First-principles data

Formula	Symmetry	Case	Method	Remark	Result
one H atom captured in an O vacancy in a-InGaZnO_x (In:Ga:Zn = 10:1:1)	-	mean over sites, Fermi level at the conduction band minimum, against ½O2 and ½H2	HSE06 (relaxed in HSE06)	a learned potential made the glass; not checked against measurements	formation energy of the defect in the +1 charge state 2.74 eV
MoO(OH)/Mo₅Si₃(110) (Si-terminated)	-	-	r2SCAN+rVV10//rev-vdW-DF2	the same calculation in rev-vdW-DF2 missed its lab check	energy of formation from Mo(s), H₂O(g) and H₂(g) -1.07 eV
CHC adsorbed on the Ru(0001) surface precovered with 11.8 × 10^14 F atoms/cm²	-	1.02 nm² cell	RPBE//rev-vdW-DF2	the same calculation in rev-vdW-DF2 missed its lab check on clean surfaces	formation energy relative to CH₄(g) and H₂(g) 4.80 eV; change in E_ads with respect to the pristine surface (positive = less strongly bound) 2.22 eV
F_O defect in a-In-Ga-Zn-O with a cation ratio of In:Ga:Zn = 3:1:2	-	at an O site originally bonded to Zn at 1.93 Å, Zn at 1.94 Å, In at 2.05 Å, Fermi level at the conduction band minimum, against ½F2 and ½O2	DD-PBE0	a learned potential made the glass; not checked against measurements; one site in one model	formation energy of the defect in the +1 charge state -0.72 eV; formation energy of the defect in the -1 charge state 0.52 eV
CH₃C(O)₂CHC(CH₃)O on Cu(111)	-	-	rev-vdW-DF2	this method missed its lab check	formation energy taking CH₄(g), H₂O(g) and H₂(g) as reference states 5.99 eV
self-trapped holes (a peroxide at charge +2) in amorphous In2O3	-	on atoms within a few Å of an O site at the top of the valence band, originally bonded to In at 2.14 Å, In at 2.21 Å, In at 2.31 Å, In at 2.31 Å, Fermi level at the conduction band minimum, against the perfect film	DD-PBE0	a learned potential made the glass; not checked against measurements, and a related check on crystals missed; one site in one model	formation energy of the defect in the +2 charge state 2.64 eV
SiClF2 adsorbed on Ni/Si-terminated NiSi(010) (axes b < a < c)	-	-	RPBE//rev-vdW-DF2	the same calculation in rev-vdW-DF2 missed its lab check	ΔE_form (ref. HF(g), SiH₄(g), HCl(g), H₂(g)) -3.18 eV
CHCC on Ir(211)	-	-	r2SCAN+rVV10//rev-vdW-DF2	the same calculation in rev-vdW-DF2 missed its lab check	formation energy relative to CH₄(g) and H₂(g) 3.70 eV
CH₃NHCH₂/CoSi₂(111) (Si-terminated)	-	-	rev-vdW-DF2	this method missed its lab check	formation energy taking CH₄(g), NH₃(g) and H₂(g) as reference states 1.40 eV
Ti₂AlN	No. 194	neutral Al vacancy defect (VAl)	optB86b-vdW on r2SCAN geometries	not checked against measurements	formation energy with μ_Al = E_bulk(Al) 3.13 eV
CCO adsorbed on Co(0001)	-	-	RPBE//rev-vdW-DF2	the same calculation in rev-vdW-DF2 missed its lab check	formation energy taking CH₄(g), H₂O(g) and H₂(g) as reference states 3.65 eV
Cl_O defect in a-In-Ga-Zn-O with a cation ratio of In:Ga:Zn = 5:1:6	-	at an O site originally bonded to Ga at 1.82 Å, In at 2.13 Å, In at 2.19 Å, Fermi level at the conduction band minimum, against ½Cl2 and ½O2	HISS	a learned potential made the glass; not checked against measurements; one site in one model	formation energy of the defect in the +1 charge state 1.81 eV; formation energy of the defect in the -1 charge state 4.28 eV
SiF₂CH₃ on Mo(110)	-	-	r2SCAN+rVV10//rev-vdW-DF2	the same calculation in rev-vdW-DF2 missed its lab check	ΔE_form (ref. CH₄(g), SiH₄(g), HF(g), H₂(g)) -3.91 eV
one added water molecule (whole or as two hydroxyls) in amorphous Ga-Zn oxide (Ga:Zn = 2:1)	-	at a site beside a void where it rests at charge 0 as two hydroxyls, with O bonded to Zn at 1.98 Å, Zn at 2.31 Å, and O bonded to Ga at 1.91 Å, Zn at 1.98 Å, Fermi level at the conduction band minimum, against water vapour	HISS	a learned potential made the glass; not checked against measurements, and a related check on crystals missed; without dispersion; one site in one model; includes a lasting rearrangement of the glass	formation energy of the defect in the 0 charge state -0.38 eV
CFO on Rh(111)	-	-	RPBE//rev-vdW-DF2	the same calculation in rev-vdW-DF2 missed its lab check	ΔE_form (ref. H₂O(g), CH₄(g), HF(g), H₂(g)) 2.30 eV
interstitial O in amorphous Ga-Zn-O with an Ga/Zn atomic ratio of 5/1	-	at a site where it rests at charge 0 as a peroxide ion, with O bonded to Ga at 1.89 Å, and O bonded to Ga at 1.93 Å, Ga at 1.96 Å, Fermi level at the conduction band minimum, against ½O2	HSE06 (relaxed in HSE06)	a learned potential made the glass; not checked against measurements, and a related check on crystals missed; one site in one model	formation energy of the defect in the 0 charge state 0.93 eV; formation energy of the defect in the -1 charge state 0.18 eV; formation energy of the defect in the -2 charge state -1.71 eV
interstitial F in amorphous In-Ga oxide (In:Ga = 1:2)	-	at a site where it rests at charge -1 as a fluoride ion, with F bonded to Ga at 1.91 Å, Ga at 2.29 Å, Fermi level at the conduction band minimum, against ½F2	HSE06 (relaxed in HSE06)	a learned potential made the glass; not checked against measurements; one site in one model	formation energy of the defect in the -1 charge state -3.28 eV
V_O near the orthorhombic Hf₀.₅Zr₀.₅O₂(100)/amorphous SiO₂ interface	-	4.4 Å into the amorphous SiO2 from interface 1, at a site bonded to 2 Si, Fermi level at the VBM of orthorhombic Hf0.5Zr0.5O2, against O2 molecules	r2SCAN	one site in one model; not converged with the cell's size; not checked against measurements	formation energy, charge state +2 -0.86 eV
Al(CH₃CH(CH₂)CH₃)F on the Al/Ir-terminated IrAl(110) surface	-	-	RPBE//rev-vdW-DF2	the same calculation in rev-vdW-DF2 missed its lab check	formation energy relative to Al(s), CH₄(g), HF(g) and H₂(g) 0.47 eV
CH3C(CH2)NCCHN adsorbed on Co/Si-terminated CoSi(100)	-	-	r2SCAN+rVV10//rev-vdW-DF2	the same calculation in rev-vdW-DF2 missed its lab check; the slab's lower magnetic state isn't used	formation energy taking CH₄(g), NH₃(g) and H₂(g) as reference states 6.27 eV
CH₃CH₂CH₂CH on W(110)	-	-	optB88-vdW//rev-vdW-DF2	the same calculation in rev-vdW-DF2 missed its lab check	formation energy relative to CH₄(g) and H₂(g) 1.70 eV
Al(CH₃)₂ on Al-terminated RuAl(100) with 22.3 Ru atoms per nm² preadsorbed	-	1.07 nm² cell	r2SCAN+rVV10//rev-vdW-DF2	the same calculation in rev-vdW-DF2 missed its lab check on clean surfaces; the program warned about an electronic state; an adsorbed state may be short-lived; the layer is metastable	energy of formation from Al(s), CH₄(g) and H₂(g) -1.87 eV; change in E_ads with respect to the pristine surface (positive = less strongly bound) -2.75 eV
N on O's site in amorphous Ga-Zn oxide (Ga:Zn = 1:2)	-	at an O site originally bonded to Ga at 1.87 Å, Zn at 1.99 Å, Zn at 2.20 Å, Zn at 2.21 Å, Fermi level at the conduction band minimum, against ½N2 and ½O2	r2SCAN	a learned potential made the glass; not checked against measurements, and a related check on crystals missed; one site in one model	formation energy of the defect in the -1 charge state 3.39 eV
interstitial O atom in the vicinity of the SiO₂/Si₃N₄ interface	-	3.2 Å into the amorphous Si3N4 from interface 1, bonded to 2 Si at charge 0, bonded to 2 Si at charge -2, Fermi level at the VBM of amorphous Si3N4, against O2 molecules	r2SCAN	one site in one model; probably a metastable form; not checked against measurements	formation energy, charge state -1 -0.01 eV
N dopant at the O site of amorphous In-Ga-O with cation ratio In:Ga = 1:5	-	at an O site originally bonded to Ga at 1.82 Å, Ga at 1.85 Å, In at 2.13 Å, Fermi level at the conduction band minimum, against ½N2 and ½O2	DD-PBE0	a learned potential made the glass; not checked against measurements, and a related check on crystals missed; a single hole may be bound too weakly; one site in one model	formation energy of the defect in the 0 charge state 4.68 eV
an O vacancy near the interface of Al2O3 on Si(001)	-	3.8 Å into the amorphous Al2O3 from interface 2, the lower (001) face of Si against Al2O3, at a site bonded to 3 Al, Fermi level at the VBM of Si, against O2 molecules	HISS	one site in one model; includes a wider rearrangement of the stack; not checked against measurements	formation energy, charge state 0 6.33 eV
O at an interstitial site in amorphous In-Ga-Zn oxide (In:Ga:Zn = 3:1:1 at. ratio)	-	at a site where it rests at charge 0 as a peroxide ion, with O bonded to In at 2.26 Å, In at 2.29 Å, In at 2.31 Å, and O bonded to In at 2.27 Å, In at 2.28 Å, Fermi level at the conduction band minimum, against ½O2	HISS	a learned potential made the glass; not checked against measurements, and a related check on crystals missed; a single hole may be bound too weakly; one site in one model	formation energy of the defect in the -1 charge state 0.16 eV
interstitial fluorine in amorphous InGaZnO₄ quenched at 270 K/ps	-	at a site where it rests at charge -1 as a fluoride ion, with F bonded to Ga at 2.05 Å, Ga at 2.07 Å, Zn at 2.12 Å, Fermi level at the conduction band minimum, against ½F2	DD-PBE0	a learned potential made the glass; not checked against measurements; one site in one model; includes a lasting rearrangement of the glass	formation energy of the defect in the -1 charge state -3.68 eV
V_O near the interfaces of SiO₂ on polar-terminated GaN	-	3.6 Å into the amorphous SiO2 from interface 1, the Ga face, (0001), of GaN against SiO2, at a site bonded to 2 Si, Fermi level at the VBM of GaN, against O2 molecules	r2SCAN	one site in one model; a nearby site is lower; a lower state of another sort isn't counted; not checked against measurements	formation energy, charge state +1 4.61 eV
N_O defect in a-In-Ga-Zn-O with a cation ratio of In:Ga:Zn = 2:1:2	-	at an O site originally bonded to Zn at 2.01 Å, In at 2.08 Å, In at 2.19 Å, In at 2.24 Å, Fermi level at the conduction band minimum, against ½N2 and ½O2	HISS	a learned potential made the glass; not checked against measurements, and a related check on crystals missed; one site in one model	formation energy of the defect in the +1 charge state 5.51 eV; formation energy of the defect in the -1 charge state 3.57 eV
O at an interstitial site in amorphous In-Ga-Zn oxide (In:Ga:Zn = 5:1:3 at. ratio)	-	at a site where it rests at charge 0 as a peroxide ion, with O bonded to Zn at 2.02 Å, Zn at 2.03 Å, In at 2.40 Å, and O bonded to In at 2.13 Å, In at 2.14 Å, Fermi level at the conduction band minimum, against ½O2	HSE06	a learned potential made the glass; not checked against measurements, and a related check on crystals missed; one site in one model	formation energy of the defect in the 0 charge state 0.89 eV
Cp adsorbed on Si-terminated TaSi2(10-12)	-	-	r2SCAN+rVV10//rev-vdW-DF2	the same calculation in rev-vdW-DF2 missed its lab check	formation energy relative to CH₄(g) and H₂(g) 5.80 eV